DFT (PBE) gives YSc3Al2N6 (Cm, No. 8) (-1.5% [001] uniaxial strain) a largest Sc–ligand distance in the first coordination shell of 2.403 Å and a strain averaged over the two transverse directions of 0.254 %.